DFT results

MgZnGa (Imm2) by PBEsol => net magnetic moment μ 0.00 μB per atom
monoclinic ThCa2S3 (C2/m) by r2SCAN => net magnetic moment μ 0.00 μB per atom
Ba3Sc2O5Cl2 (I4/mmm) by r2SCAN+rVV10 => net magnetic moment μ 0.00 μB per atom
LiSbS2 (Fd-3m) by r2SCAN => net magnetic moment μ 0.00 μB per atom
rhombohedral KOCN (potassium cyanate) (R3m) by B3LYP => net magnetic moment μ 0.00 μB per atom
low-temperature orthorhombic ammonia borane (NH3BH3) by r2SCAN+rVV10 => net magnetic moment μ 0.00 μB per atom
GaSe (P3m1) by r2SCAN+D4 => net magnetic moment μ 0.00 μB per atom
Ba2PtBi4 (Amm2) by r2SCAN => net magnetic moment μ 0.00 μB per atom
tetragonal Zr2Si2AsTe (P4/nmm) by r2SCAN+rVV10 => net magnetic moment μ 0.00 μB per atom
Ni2NbAl (Fm-3m) by r2SCAN => net magnetic moment μ 0.00 μB per atom
Rh2S3 (R-3c) by r2SCAN => net magnetic moment μ 0.00 μB per atom
monoclinic Ca2ReO5CN (Pm) by r2SCAN+rVV10 => net magnetic moment μ 0.00 μB per atom
CsHgSb (P4/nmm) by optB86b-vdW => net magnetic moment μ 0.00 μB per atom
CsLa(SeO4)2 (P21/c) by r2SCAN => net magnetic moment μ 0.00 μB per atom
tetragonal Ga3Ti2 (P4/m) by r2SCAN+rVV10 => net magnetic moment μ 0.00 μB per atom
BiInSe2 (R-3m) by r2SCAN => net magnetic moment μ 0.00 μB per atom
BaCuGa3 (I4mm) by r2SCAN => net magnetic moment μ 0.00 μB per atom
K2Ag3BH4 (P3) by r2SCAN+rVV10 => net magnetic moment μ 0.00 μB per atom
LuAs2P3 (P21/m) by r2SCAN => net magnetic moment μ 0.00 μB per atom
hexagonal Zn3Cu2Ca (P6/mmm) by r2SCAN => net magnetic moment μ 0.00 μB per atom
rhombohedral CrInTl2I6 (R-3) by r2SCAN => net magnetic moment μ 0.00 μB per atom
cubic BiAuBa2 (Fm-3m) by r2SCAN+rVV10 => net magnetic moment μ 0.00 μB per atom
Pd2Cu3Hg4In (P4/mmm) by PBEsol => net magnetic moment μ 0.00 μB per atom
BaCa2Bi2 (P-3m1) by r2SCANh => net magnetic moment μ 0.00 μB per atom